PET-MAD-S 1.6 (machine-learned potential) gives B3 N2 P1 (#119) (-0.75% biaxial strain in the (110) plane) a cell volume per atom of 7.5 Å^3/atom.

DFT-r2SCAN predicts that Ag1 Cu2 (#139) has an electronic DOS in a window of about ±0.2 eV centered on the Fermi energy of 0.288 states/eV per atom, an unscreened plasma energy averaged over polarisation directions of 8.723 eV, an in-plane Drude plasma frequency of 8.765 eV, an intraband plasma frequency ω_p (E ∥ c) of 8.639 eV, a (ρλ)_avg over directions of 7.731 10⁻¹⁶ Ω m² and an in-plane ρλ product of 7.529 10⁻¹⁶ Ω m².

TASK predicts that Al2 Cd4 N1 O4 P1 (#8) has an average electron effective mass of 0.24 m_0.

PET-OMat-S (machine-learned potential) gives C1 Nb2 Zr1 (#65) (remark: without LO-TO splitting) a maximum zone-center phonon frequency (no LO-TO splitting) of 665 cm-1.